Formula	Symmetry	System	Functional	Remark	Result
α-BeO	-	vacancy on the O sublattice paired with a vacancy on the O sublattice (V<sub>O</sub>–V<sub>O</sub>)	DFT-r2SCAN	v_O–v_O(-4) may not be converged	transition level (2-/4-) above E<sub>v</sub> 7.92 eV
La<sub>2</sub>SiO<sub>5</sub>	#15	-	r2SCAN with HSE06 band edges	only lower bounds	p-type doping limit above the VBM 1.16 eV; n-type doping limit (E<sub>CBM</sub> − E<sub>F</sub>) 0.74 eV
Hg<sub>2</sub>P<sub>2</sub>Se<sub>6</sub>	#15	H interstitial defect (H<sub>i</sub>), Δμ at the growth limit of lowest defect ΔH<sub>f</sub>	r2SCAN+rVV10 with HSE06 band edges	-	midgap formation energy 1.16 eV
SrCaF<sub>4</sub>	#166	vacancy on the Sr sublattice (V<sub>Sr</sub>), Δμ at the growth limit of lowest defect ΔH<sub>f</sub>	r2SCAN with HSE06 band edges	further charges may be stable	midgap formation energy -1.42 eV
Nb4Fe2N	Fd-3m	(100) surface, ending in half a plane of Nb over Nb	DFT-r2SCAN	-	average surface stress (f<sub>xx</sub> + f<sub>yy</sub>)/2 (positive in tension) 1.8 N/m
cubic diamond (C)	-	substitutional Si dopant paired with a substitutional Mg dopant (Si<sub>C</sub>–Mg<sub>C</sub>)	DFT-HSE06	shallow levels aren't counted	most positive stable net charge 1 e; lowest stable q -2 e
Er<sub>2</sub>MgSe<sub>4</sub>	#227	Zr substitutional on Er (Zr<sub>Er</sub>)	r2SCAN+rVV10 with HSE06 band edges	further charges may be stable	no-phonon line energy for hole trapping by the defect in charge state 0 1.67 eV; E<sub>rel</sub> (h⁺ capture at q = 0) 0.31 eV; mean phonon energy ħω for hole capture at q = 0 26 meV; lower bound to the Huang-Rhys S factor for hole capture at a centre in charge state 0 11.9; classical barrier for nonradiative hole capture in charge state 0 1.48 eV; emission maximum assuming radiative hole capture by a center of charge 0 1.36 eV
NaTa<sub>3</sub>O<sub>8</sub>	#72	Mg substitutional on Na (Mg<sub>Na</sub>)	DFT-HSE06	-	donor level (+/0) above E<sub>v</sub> 4.22 eV; donor level (+/0) below E<sub>c</sub> 0.01 eV